Compound; System; Method; Remark; Result
the aqueous cleavage of the Ge-O bond of Ge(OGeH3)2(OH)-OGeH3 (a cluster model of GeO2) by HF; 3 further explicit waters, etchant at 1 mol/L, associative path; PBE0-D3(BJ)/SMD//B3LYP-D4; this method missed its lab check; "Gibbs energy of the reactant complex relative to the separated reactants (25 °C) 8.5 kJ/mol; Gibbs energy of the first transition state relative to the separated reactants (Ge-F forms, 25 °C) 46.9 kJ/mol; Gibbs energy of the first intermediate relative to the separated reactants (adduct, 25 °C) 26.8 kJ/mol; Gibbs energy of the second transition state relative to the separated reactants (H transfer, 25 °C) 32.6 kJ/mol; Gibbs energy of the second intermediate relative to the separated reactants (adduct, 25 °C) 16.3 kJ/mol; Gibbs energy of the third intermediate relative to the separated reactants (adduct, 25 °C) 18.1 kJ/mol"
aqueous hydrolysis by water of the Ti-O bond in the titanium silicate cluster model TiF3-OSi(OH)3; hydrolysis in pure water, 3 additional explicit water molecules; PBE0-D3(BJ)/SMD//B3LYP-D4; "this method missed its lab check; includes the metal's uptake of water; the metal may hold too few waters; forms with a further bridge, which can be much lower, were left out"; "Gibbs energy of the reactant complex relative to the separated reactants (25 °C) -37.5 kJ/mol; Gibbs energy of the product complex relative to the separated reactants (25 °C) -15.0 kJ/mol"
hydrolytic cleavage of the titanium–oxygen bond of the TiO2 model compound Ti(OH)3-OTi(OH)3 by H2O in an aqueous medium; hydrolysis in pure water, 4 additional explicit water molecules; ωB97M-V/SMD//B3LYP-D4; "this method missed its lab check; includes the metal's uptake of water; the metal may hold too few waters; forms with a further bridge, which can be much lower, were left out"; "Gibbs energy of the reactant complex relative to the separated reactants (25 °C) -4.2 kJ/mol; Gibbs energy of the transition state relative to the separated reactants (Ti-O breaks, 25 °C) 36.5 kJ/mol; Gibbs energy of the product complex relative to the separated reactants (25 °C) 29.5 kJ/mol"
cleavage of the Si-N bond in Si(NH2)(OH)2-NH2 (Si3N4 cluster model) by aqueous HF in the presence of HCl; 3 extra explicit H2O, [preassociated etchant] = 1 M, associative mechanism; ωB97M-V/SMD//B3LYP-D4; this method missed its lab check; "Gibbs energy of the reactant complex relative to the separated reactants (25 °C) -35.8 kJ/mol; Gibbs energy of the first transition state relative to the separated reactants (Si-F forms and H transfer, 25 °C) -18.0 kJ/mol; Gibbs energy of the first intermediate relative to the separated reactants (adduct, 25 °C) -60.8 kJ/mol; Gibbs energy of the second transition state relative to the separated reactants (2 H transfers, 25 °C) -52.3 kJ/mol; Gibbs energy of the second intermediate relative to the separated reactants (adduct, 25 °C) -55.3 kJ/mol; Gibbs energy of the third transition state relative to the separated reactants (3 H transfers, 25 °C) -49.8 kJ/mol"
the aqueous cleavage of the Si-P bond of Si(OH)3-PH2 (a cluster model of phosphorus-doped silicon) by OH⁻; 3 further explicit waters, etchant at 1 mol/L, associative path; ωB97M-V/SMD//B3LYP-D4; this method missed its lab check; "Gibbs energy of the reactant complex relative to the separated reactants (25 °C) -13.0 kJ/mol; Gibbs energy of the first transition state relative to the separated reactants (Si-O forms and H transfer, 25 °C) 39.2 kJ/mol; Gibbs energy of the first intermediate relative to the separated reactants (adduct, 25 °C) 9.0 kJ/mol; Gibbs energy of the second intermediate relative to the separated reactants (with the bond broken and a new group on the center, 25 °C) -38.9 kJ/mol; Gibbs energy of the third transition state relative to the separated reactants (H transfer, 25 °C) -27.9 kJ/mol; Gibbs energy of the product complex relative to the separated reactants (25 °C) -93.2 kJ/mol"
Ge–Ge oxidation by H2SO5(aq) in the Ge(GeH3)(OH)2-GeH3 cluster model of Ge; 3 additional explicit water molecules, 1 M preassociated etchant, stepwise oxidation; LC-ωPBE-D3(BJ)/SMD//B3LYP-D4; this method missed its lab check; "Gibbs energy of the reactant complex relative to the separated reactants (25 °C) -1.6 kJ/mol; Gibbs energy of the intermediate relative to the separated reactants (adduct, 25 °C) 23.0 kJ/mol; Gibbs energy of the second transition state relative to the separated reactants (2 Ge-O bonds form, Ge-Ge breaks, O-O breaks and 2 H transfers, 25 °C) 123.9 kJ/mol; Gibbs energy of the product complex relative to the separated reactants (25 °C) -396.5 kJ/mol"
wet-chemical oxidation of the Si-H bond in SiH3-H with an aqueous H2SO5 solution; microsolvated by 3 additional waters, 1 M etchant with its components preassociated, oxidation in a single step; ωB97M-V/C-PCM//B3LYP-D4; this method missed its lab check; "Gibbs energy of the reactant complex relative to the separated reactants (25 °C) 30.0 kJ/mol; Gibbs energy of the product complex relative to the separated reactants (25 °C) -409.2 kJ/mol"
oxidation of the Si-H bond of Si(SiH3)2(OH)-H by H2O2 in NH3-containing aqueous solution, Si(SiH3)2(OH)-H modelling Si; 3 additional explicit water molecules, 1 M preassociated etchant, stepwise oxidation; ωB97M-V/SMD//B3LYP-D4; this method missed its lab check; "Gibbs energy of the reactant complex relative to the separated reactants (25 °C) 18.8 kJ/mol; Gibbs energy of the first transition state relative to the separated reactants (Si-O forms and H transfer, 25 °C) 35.2 kJ/mol; Gibbs energy of the intermediate relative to the separated reactants (adduct, 25 °C) 27.9 kJ/mol; Gibbs energy of the second transition state relative to the separated reactants (H-O forms, Si-H breaks and O-O breaks, 25 °C) 99.9 kJ/mol; Gibbs energy of the product complex relative to the separated reactants (25 °C) -415.2 kJ/mol"
Zr silicate Si-O scission by F⁻(aq) (cluster model SiF3-OZr(OH)3); associative attack at 1 molar etchant, with 3 more water molecules included explicitly; PBE0-D3(BJ)/SMD//B3LYP-D4; "this method missed its lab check; includes the metal's uptake of water; the metal may hold too few waters; forms with a further bridge, which can be much lower, were left out"; "Gibbs energy of the reactant complex relative to the separated reactants (25 °C) -17.2 kJ/mol; Gibbs energy of the first transition state relative to the separated reactants (Si-F forms, 25 °C) -9.9 kJ/mol; Gibbs energy of the first intermediate relative to the separated reactants (adduct, 25 °C) -29.8 kJ/mol; Gibbs energy of the second transition state relative to the separated reactants (2 H transfers, 25 °C) 0.4 kJ/mol; Gibbs energy of the second intermediate relative to the separated reactants (adduct, 25 °C) -14.1 kJ/mol; Gibbs energy of the third transition state relative to the separated reactants (Si-O forms and H transfer, 25 °C) 7.9 kJ/mol"
H2O2-driven scission of the Hf–O bond of Hf(OH)3–OY(OH)2(H2O), a cluster model of doped or mixed HfO2, in aqueous solution without O–O scission; plus 3 explicit H2O, etchant conc. 1 M, route beginning with attachment of the incoming group to the metal; ωB97M-V/SMD//B3LYP-D4; "this method missed its lab check; includes the metal's uptake of water; the metal may hold too few waters; forms with a further bridge, which can be much lower, were left out"; "Gibbs energy of the reactant complex relative to the separated reactants (25 °C) -106.3 kJ/mol; Gibbs energy of the first transition state relative to the separated reactants (Hf-O forms and H transfer, 25 °C) -91.2 kJ/mol; Gibbs energy of the first intermediate relative to the separated reactants (with the bond whole and a new group other than water on the metal, 25 °C) -131.1 kJ/mol; Gibbs energy of the second transition state relative to the separated reactants (2 H transfers, 25 °C) -113.0 kJ/mol; Gibbs energy of the second intermediate relative to the separated reactants (with the bond whole and a new group other than water on the metal, 25 °C) -137.8 kJ/mol; Gibbs energy of the third transition state relative to the separated reactants (Hf-O breaks, 25 °C) -76.5 kJ/mol"
Sc–N bond breaking in ScF2(H2O)-NHSc(OH)2(H2O) (ScN model cluster) by H2O2(aq) with its O–O bond retained; plus 3 explicit H2O, etchant conc. 1 M, route beginning with attachment of the incoming group to the metal; ωB97M-V/C-PCM//B3LYP-D4; "this method missed its lab check; includes the metal's uptake of water; the metal may hold too few waters; forms with a further bridge, which can be much lower, were left out"; "Gibbs energy of the reactant complex relative to the separated reactants (25 °C) -97.6 kJ/mol; Gibbs energy of the first transition state relative to the separated reactants (Sc-O forms and H transfer, 25 °C) -72.4 kJ/mol; Gibbs energy of the intermediate relative to the separated reactants (with the bond whole and a new group other than water on the metal, 25 °C) -119.5 kJ/mol; Gibbs energy of the second transition state relative to the separated reactants (Sc-N breaks and H transfer, 25 °C) -67.1 kJ/mol; Gibbs energy of the product complex relative to the separated reactants (25 °C) -180.5 kJ/mol"
cleavage of the Si–H bond in the silicon cluster model Si(SiH3)3–H by HF in aqueous solution; associative attack at 1 molar etchant, with 2 more water molecules included explicitly; ωB97M-V/SMD//B3LYP-D4; this method missed its lab check; "Gibbs energy of the reactant complex relative to the separated reactants (25 °C) 30.8 kJ/mol; Gibbs energy of the intermediate relative to the separated reactants (adduct, 25 °C) 113.7 kJ/mol; Gibbs energy of the second transition state relative to the separated reactants (Si-H breaks and 2 H transfers, 25 °C) 134.1 kJ/mol; Gibbs energy of the product complex relative to the separated reactants (25 °C) -26.7 kJ/mol"
aqueous cleavage of the Ge-O bond of Ge(GeH3)3-OH (a cluster model of germanium) by OH⁻; associative attack at 1 molar etchant, with 3 more water molecules included explicitly; ωB97M-V/C-PCM//B3LYP-D4; this method missed its lab check; "Gibbs energy of the reactant complex relative to the separated reactants (25 °C) 11.2 kJ/mol; Gibbs energy of the intermediate relative to the separated reactants (adduct, 25 °C) 29.6 kJ/mol; Gibbs energy of the second transition state relative to the separated reactants (Ge-O breaks and H transfer, 25 °C) 28.7 kJ/mol; Gibbs energy of the product complex relative to the separated reactants (25 °C) 9.2 kJ/mol"
the aqueous cleavage of the Ti-N bond of Ti(OH)3-NHTi(OH)3 (a cluster model of the oxidised surface of a nitride of Ti) by Cl⁻; 3 further explicit waters, etchant at 1 mol/L, a path on which the metal first binds the new group; LC-ωPBE-D3(BJ)/SMD//B3LYP-D4; "this method missed its lab check; includes the metal's uptake of water; the metal may hold too few waters; forms with a further bridge, which can be much lower, were left out"; "Gibbs energy of the reactant complex relative to the separated reactants (25 °C) -21.4 kJ/mol; Gibbs energy of the first transition state relative to the separated reactants (Ti-Cl forms, 25 °C) 3.0 kJ/mol; Gibbs energy of the intermediate relative to the separated reactants (with the bond whole and a new group other than water on the metal, 25 °C) -22.5 kJ/mol; Gibbs energy of the second transition state relative to the separated reactants (Ti-N breaks, 25 °C) 15.1 kJ/mol; Gibbs energy of the product complex relative to the separated reactants (25 °C) -72.3 kJ/mol"
the aqueous cleavage of the Zr-O bond of Zr(OH)F2-OZr(OH)3 (a cluster model of ZrO2) by H2O2 (keeping its O-O bond); 3 further explicit waters, etchant at 1 mol/L, a path on which the metal first binds the new group; r2SCAN-D4/SMD//B3LYP-D4; "this method missed its lab check; includes the metal's uptake of water; the metal may hold too few waters; forms with a further bridge, which can be much lower, were left out"; "Gibbs energy of the reactant complex relative to the separated reactants (25 °C) -81.4 kJ/mol; Gibbs energy of the first transition state relative to the separated reactants (Zr-O forms, 25 °C) -66.1 kJ/mol; Gibbs energy of the first intermediate relative to the separated reactants (with the bond whole and a new group other than water on the metal, 25 °C) -91.7 kJ/mol; Gibbs energy of the second intermediate relative to the separated reactants (with the bond whole and a new group other than water on the metal, 25 °C) -114.2 kJ/mol; Gibbs energy of the third transition state relative to the separated reactants (2 H transfers, 25 °C) -72.2 kJ/mol; Gibbs energy of the third intermediate relative to the separated reactants (with the bond whole and a new group other than water on the metal, 25 °C) -126.8 kJ/mol"
the aqueous oxidation of the Si-Si bond of SiH2(SiH3)-SiH3 (a cluster model of silicon) by H2O2; 4 further explicit waters, etchant at 1 mol/L, multistep oxidation; LC-ωPBE-D3(BJ)/SMD//B3LYP-D4; this method missed its lab check; "Gibbs energy of the reactant complex relative to the separated reactants (25 °C) 27.5 kJ/mol; Gibbs energy of the intermediate relative to the separated reactants (with the bond whole, 25 °C) 94.8 kJ/mol; Gibbs energy of the second transition state relative to the separated reactants (Si-O forms, Si-Si breaks and O-O breaks, 25 °C) 134.5 kJ/mol; Gibbs energy of the product complex relative to the separated reactants (25 °C) -460.8 kJ/mol"
B–O bond cleavage in B(OH)F-OSi(OH)3 (a borosilicate glass cluster model) by HF in aqueous solution; associative attack at 1 molar etchant, with 3 more water molecules included explicitly; ωB97M-V/C-PCM//B3LYP-D4; this method missed its lab check; "Gibbs energy of the reactant complex relative to the separated reactants (25 °C) 16.3 kJ/mol; Gibbs energy of the product complex relative to the separated reactants (25 °C) -4.9 kJ/mol"
cleavage of the Si-N bond in Si(OH)3-NHSi(OH)3 (Si3N4 cluster model) by aqueous HF in the presence of HCl; 3 extra explicit H2O, [preassociated etchant] = 1 M, associative mechanism; ωB97M-V/SMD//B3LYP-D4; this method missed its lab check; "Gibbs energy of the reactant complex relative to the separated reactants (25 °C) 8.0 kJ/mol; Gibbs energy of the first transition state relative to the separated reactants (Si-F forms and H transfer, 25 °C) 10.6 kJ/mol; Gibbs energy of the intermediate relative to the separated reactants (adduct, 25 °C) -33.0 kJ/mol; Gibbs energy of the second transition state relative to the separated reactants (Si-N breaks, 25 °C) -18.2 kJ/mol; Gibbs energy of the product complex relative to the separated reactants (25 °C) -81.5 kJ/mol"
oxidative attack of H2O2 on the Si–Si bond of SiF3–SiH2SiH3 (a cluster representing silicon) in water; microsolvated by 3 additional H2O, c(etchant) = 1 mol/L, oxidation in multiple steps; PBE0-D3(BJ)/SMD//B3LYP-D4; this method missed its lab check; "Gibbs energy of the reactant complex relative to the separated reactants (25 °C) 31.6 kJ/mol; Gibbs energy of the first transition state relative to the separated reactants (Si-O forms, 25 °C) 32.5 kJ/mol; Gibbs energy of the first intermediate relative to the separated reactants (adduct, 25 °C) 27.9 kJ/mol; Gibbs energy of the second intermediate relative to the separated reactants (adduct, 25 °C) 27.4 kJ/mol; Gibbs energy of the third transition state relative to the separated reactants (Si-O forms, Si-Si breaks, O-O breaks and H transfer, 25 °C) 45.1 kJ/mol; Gibbs energy of the product complex relative to the separated reactants (25 °C) -492.2 kJ/mol"
aqueous-phase scission of the scandium–nitrogen bond in ScCl2(H2O)-NHSc(OH)2(H2O) (a molecular model for ScN) by the F⁻ ion; plus 3 explicit H2O, etchant conc. 1 M, route beginning with attachment of the incoming group to the metal; PBE0-D3(BJ)/SMD//B3LYP-D4; "this method missed its lab check; includes the metal's uptake of water; the metal may hold too few waters; forms with a further bridge, which can be much lower, were left out"; "Gibbs energy of the reactant complex relative to the separated reactants (25 °C) -68.2 kJ/mol; Gibbs energy of the first transition state relative to the separated reactants (Sc-F forms, 25 °C) -36.4 kJ/mol; Gibbs energy of the intermediate relative to the separated reactants (with the bond whole and a new group other than water on the metal, 25 °C) -89.9 kJ/mol; Gibbs energy of the second transition state relative to the separated reactants (Sc-N breaks and H transfer, 25 °C) -35.1 kJ/mol; Gibbs energy of the product complex relative to the separated reactants (25 °C) -149.4 kJ/mol"
the aqueous cleavage of the Si-O bond of SiF3-OSiH3 (a cluster model of SiO2) by OH⁻; no further explicit waters, etchant at 1 mol/L, associative path; ωB97M-V/SMD//B3LYP-D4; "this method missed its lab check; with so few waters the separated reactants lie too high, so the etchant seems too reactive"; "Gibbs energy of the reactant complex relative to the separated reactants (25 °C) 15.1 kJ/mol; Gibbs energy of the intermediate relative to the separated reactants (adduct, 25 °C) -135.1 kJ/mol; Gibbs energy of the second transition state relative to the separated reactants (Si-O breaks and H transfer, 25 °C) -42.3 kJ/mol; Gibbs energy of the product complex relative to the separated reactants (25 °C) -90.6 kJ/mol"
breaking of the Ta-O bond in a cluster model of Ta2O5, TaO(OH)2-OTaO(OH)2, on reaction with H3PO4 in the aqueous phase; plus 2 explicit H2O, etchant conc. 1 M, route beginning with attachment of the incoming group to the metal; ωB97M-V/C-PCM//B3LYP-D4; "this method missed its lab check; includes the metal's uptake of water; the metal may hold too few waters; forms with a further bridge, which can be much lower, were left out"; "Gibbs energy of the reactant complex relative to the separated reactants (25 °C) -75.0 kJ/mol; Gibbs energy of the first transition state relative to the separated reactants (Ta-O forms, 25 °C) -82.1 kJ/mol; Gibbs energy of the first intermediate relative to the separated reactants (with the bond whole and a new group other than water on the metal, 25 °C) -131.0 kJ/mol; Gibbs energy of the second transition state relative to the separated reactants (Ta-O forms, 25 °C) -134.1 kJ/mol; Gibbs energy of the second intermediate relative to the separated reactants (with the bond whole and a new group other than water on the metal, 25 °C) -168.3 kJ/mol; Gibbs energy of the third transition state relative to the separated reactants (Ta-O breaks, 25 °C) -74.5 kJ/mol"
aqueous cleavage of the Si-O bond of Si-OH at a corner of the cube Si8O12, whose other corners bear H (a cluster model of SiO2) by water; pure water, 3 explicit water molecules added, via the associative pathway; ωB97M-V/C-PCM//B3LYP-D4; this method missed its lab check; "Gibbs energy of the reactant complex relative to the separated reactants (25 °C) 18.2 kJ/mol; Gibbs energy of the first transition state relative to the separated reactants (Si-O forms, 25 °C) 59.4 kJ/mol; Gibbs energy of the first intermediate relative to the separated reactants (adduct, 25 °C) 59.6 kJ/mol; Gibbs energy of the second intermediate relative to the separated reactants (adduct, 25 °C) 110.5 kJ/mol; Gibbs energy of the third intermediate relative to the separated reactants (adduct, 25 °C) 56.3 kJ/mol; Gibbs energy of the fourth transition state relative to the separated reactants (Si-O breaks, 25 °C) 60.4 kJ/mol"
aqueous-phase reaction SiH3-SiH3 + OH⁻ (Si–Si cleavage, Si cluster model); associative attack at 1 molar etchant, with 6 more water molecules included explicitly; ωB97M-V/C-PCM//B3LYP-D4; this method missed its lab check; "Gibbs energy of the reactant complex relative to the separated reactants (25 °C) 34.2 kJ/mol; Gibbs energy of the first transition state relative to the separated reactants (Si-O forms and H transfer, 25 °C) 46.8 kJ/mol; Gibbs energy of the first intermediate relative to the separated reactants (adduct, 25 °C) 40.3 kJ/mol; Gibbs energy of the second transition state relative to the separated reactants (Si-Si breaks, 25 °C) 43.2 kJ/mol; Gibbs energy of the second intermediate relative to the separated reactants (with the bond broken and a new group on the center, 25 °C) 24.9 kJ/mol; Gibbs energy of the third transition state relative to the separated reactants (H transfer, 25 °C) 26.2 kJ/mol"